{"formula": "Ru(0001) with adsorbed NbCl5 and no other surface species or termination layer", "case": "coverage 0.99 per nm², intact", "xc": "vdW-DF2", "shortest adsorbate–surface Nb–Ru distance [Å]": 2.54}